Calculated properties

HSE06 on r2SCAN geometries predicts that a Zn atom (bonded to 4 O; 2.74 Å from the defect) at interstitial H (charge -1; as H on metal; nearest metals In at 1.8 Å, In at 2.0 Å, Ga at 2.7 Å, Zn at 2.7 Å and Zn at 3.0 Å) in amorphous InGaZnO$_{4}$ (remark: such values missed their lab check; a learned potential made the glass; usually not the lowest form at this charge; includes a lasting rearrangement of the glass) has a ⁶⁷Zn NQCC (C_Q) of 18.0 MHz.